With HSE12, we obtain for Mg3ZnO4 in P4/mmm (remark: doubtful: it includes the strain energy of another functional's geometry) a relative energy vs. the Pm-3m polymorph of 1.16 meV atom⁻¹.